Si(100)-2×1 with the dangling bond of every dimer atom saturated by one H, etch step (*Si)2(*SiH)SiF + HF(g) + H2O(g) → (*Si)2SiF2 + *SiH2 + H2O(g) (HF breaking the Si-Si dimer bond, with H2O as the proton's relay; doped with As; As in place of a subsurface Si, two bonds from the site), simulation cell of 1.18 nm² / r2SCAN+rVV10 (remark: a state is metallic, and so sensitive to the k-mesh; the saddle covers only part of the step) / change in zero-point energy from the adsorbed reactant to the transition state -0.04 eV / ZPE correction to E_TS (referenced to the separated reactants) 0.12 eV
α-cristobalite SiO₂ cut along the (101) plane and hydroxylated to 4.9 Q³ Si–OH groups per nm², etch step (*O)3SiH + HCl(g) → (*O)2SiHCl + *OH (HCl breaking the Si-O back bond), simulation cell of 1.63 nm² / r2SCAN+rVV10 / change in zero-point energy from the adsorbed reactant to the transition state 0.05 eV / ZPE correction to E_TS (referenced to the separated reactants) 0.11 eV / zero-point vibrational energy (ZPVE) correction to the pre-reaction adsorption energy 0.05 eV / zero-point term in the energy of reaction, referenced to the separated reactants 0.13 eV